Simulation summary

tetragonal MgAu4Al3 (space group I4/mmm, No. 139); r2SCAN; Vzz(Mg): -0.07 ×10²¹ V/m²; EFG asymmetry (Mg): 0.00; abs(CQ) for Mg: 0.335 MHz; max. NQR freq. (Mg): 0.101 MHz
tetragonal Mg2PdSn2 (space group I41/amd, No. 141); r2SCAN; Vzz(Mg): 1.57 ×10²¹ V/m²; EFG asymmetry (Mg): 0.78; abs(CQ) for Mg: 7.58 MHz; max. NQR freq. (Mg): 2.08 MHz; Vzz(Pd): 1.25 ×10²¹ V/m²; EFG asymmetry (Pd): 0.00
tetragonal Zr2Pt9Al (space group P4/mmm, No. 123); r2SCAN; Vzz(Zr): 0.16 ×10²¹ V/m²; EFG asymmetry (Zr): 0.00; abs(CQ) for Zr: 0.683 MHz; max. NQR freq. (Zr): 0.205 MHz; Vzz(Al): -0.08 ×10²¹ V/m²; EFG asymmetry (Al): 0.00
monoclinic LaYIn2Se4 (space group P2/m, No. 10); r2SCAN+rVV10; Vzz(La): 3.20 ×10²¹ V/m²; EFG asymmetry (La): 0.71; abs(CQ) for La: 15.9 MHz; max. NQR freq. (La): 3.23 MHz; Vzz(Y): 1.15 ×10²¹ V/m²; EFG asymmetry (Y): 0.20
hexagonal MnFe6Ge (space group P-6m2, No. 187); r2SCAN; Vzz(Mn): 0.64 ×10²¹ V/m²; EFG asymmetry (Mn): 0.00; abs(CQ) for Mn: 5.07 MHz; max. NQR freq. (Mn): 1.52 MHz; Vzz(Ge): -0.30 ×10²¹ V/m²; EFG asymmetry (Ge): 0.00
C3H9Cl3GaOP (space group Cc); r2SCAN+rVV10; Vzz(Ga): -0.90 ×10²¹ V/m²; EFG asymmetry (Ga): 0.45; abs(CQ) for Ga: 3.70 MHz; max. NQR freq. (Ga): 1.91 MHz; Vzz(P): 5.94 ×10²¹ V/m²; EFG asymmetry (P): 0.04
monoclinic C5H9LiO2 (space group P21/c, No. 14); r2SCAN+rVV10; Vzz(Li): 0.083 ×10²¹ V/m²; EFG asymmetry (Li): 0.55; abs(CQ) for Li: 0.080 MHz; max. NQR freq. (Li): 0.042 MHz
CsNa2Li4B7O14 (space group P-1); r2SCAN; Vzz(Cs): -7.35 ×10²¹ V/m²; EFG asymmetry (Cs): 0.97; abs(CQ) for Cs: 0.610 MHz; max. NQR freq. (Cs): 0.117 MHz
tetragonal HgGa2Po4 (space group I-4, No. 82); r2SCAN+rVV10; Vzz(Po): -41.6 ×10²¹ V/m²; EFG asymmetry (Po): 0.61
FeBeSi (space group Fdd2); r2SCAN; Vzz(Fe): -3.74 ×10²¹ V/m²; EFG asymmetry (Fe): 0.50; Vzz(Be): -0.30 ×10²¹ V/m²; EFG asymmetry (Be): 0.35; abs(CQ) for Be: 0.389 MHz; max. NQR freq. (Be): 0.198 MHz
orthorhombic CsKSe (space group Pnma, No. 62); r2SCAN+rVV10; Vzz(Cs): 4.61 ×10²¹ V/m²; EFG asymmetry (Cs): 0.06; abs(CQ) for Cs: 0.382 MHz; max. NQR freq. (Cs): 0.082 MHz; Vzz(K): 0.70 ×10²¹ V/m²; EFG asymmetry (K): 0.54
Pd7AuGe2 (space group I4/mmm); r2SCAN; Vzz(Ge): -0.20 ×10²¹ V/m²; EFG asymmetry (Ge): 0.00; abs(CQ) for Ge: 0.932 MHz; max. NQR freq. (Ge): 0.155 MHz